Calculated properties

compound, space group, theory, shear modulus [GPa], modulus of elasticity in tension [GPa]
V2ZnN, #63, DFT (PBEsol), 116, 290
orthorhombic Sc2W3O12, -, r2SCAN+rVV10, 23, 55
BaMg5Ge3, #63, r2SCAN meta-GGA, 33, 80
Cu5Sn4, #25, r2SCAN meta-GGA, 35, 93
Ni23OsO24, #164, r2SCAN+U, 96, 251
Ti3C2Sb, #194, r2SCAN meta-GGA, 97, 245
IrTaO4, #113, r2SCAN meta-GGA, 91, 245
ThCr2Si2-type LaCo2Si2, I4/mmm, r2SCAN meta-GGA, 75, 184
ordered Hg0.375Cd0.625P2, #1, r2SCAN+rVV10, 28, 74
Rh3Te8, #148, r2SCAN+rVV10, 50, 121
Tb3Pd3Ga8, #63, r2SCAN meta-GGA, 49, 126
Lu11Y11Ag2O36, #1, r2SCAN meta-GGA, 61, 160